First-principles data

NaLiH₄N₂ (0 1 0) (Fdd2), 10.5 Å film by DFT (PBEsol) => theoretical smallest direct gap 2.316 eV
Bi₂OS₂, P replacing S (1-fold site) in a sheet, 12.5% P by r2SCAN meta-GGA (remark: doubtful) => work function 5.27 eV
Sn₂SiGeO₈ (I-4) by DFT (PBE) => density 6.159 g/cm³, mean distance to the nearest neighbour 1.798 Å, lattice constant a 4.791 Å, lattice constant c 10.95 Å, mean distance from Ge to its 4 nearest neighbours 1.794 Å, mean distance from Si to its 4 nearest neighbours 1.678 Å
rutile-type SiO₂ (0 0 1), 8.0 Å film by r2SCAN meta-GGA => electron affinity 3.66 eV; vs measured: SiO2 (amorphous): electron affinity 0.9 eV (300 K, approximate)